Calculated properties

With HSE06 on r2SCAN+rVV10 geometries, we obtain for HfO₂:Y (Pca2₁, 6.25% cation-site substitution, 1.56% of O sites vacant for charge balance) ((111) film at +1% biaxial strain, one quasi-random Hf30Y2O63 cell, uniform polarization reversal with the polar and spacer layers swapping roles) (remark: not checked against measurements; may be too low, as this method's own top may lie elsewhere; another path to the same state is lower) a transition-state energy for polarization switching, relative to the initial polar state of 59.9 meV per formula unit.